* asymmetric 40.5° grain boundary (5 -14 3)/(-5 -13 6) (Σ23) in fluorite CoSi2: PBEsol + Landauer transport (remark: the same calculation in r2SCAN missed its lab check on pure metals' clean boundaries; a lower structure may exist; may depend on the cell's size; may not be converged) area-normalized resistance 2.29 fΩ m², mean electron reflection probability for incidence from the (5 1̄4 3) grain 64.7 %, mean electron reflection probability for incidence from the (5̄ 1̄3 6) grain 65.1 %, Landauer conductance per unit cross-sectional area 0.2838 ×10¹⁵ S/m²
* the Σ5 (001) twist grain boundary in fcc Ir: LAK + Landauer transport (remark: the same calculation in r2SCAN missed its lab check) area-normalized resistance 0.624 fΩ m², mean probability of electron backscattering at the interface 55.4 %, Landauer conductance per unit cross-sectional area 0.8883 ×10¹⁵ S/m²